ordered Hf₀.₅Zr₀.₅O₂ (space group P2₁/c), +3.38% shear, axes [001] and [010] by SevenNet-l3i5 (machine-learned potential) → strain energy 7.483 meV/atom, shear stress τ 5.441 GPa
ordered HgS₀.₅Se₀.₅ (space group R3̄m) by GGA-PBE → volume 23.1 Å³ per atom
tetragonal SnK₂Br₆ by PBE+D3 → volume 33.8 Å³ per atom
Co3In2S2 (space group R-3m) by GGA-PBEsol → DOS near E_F (about ±0.2 eV) 0.713 states/eV per atom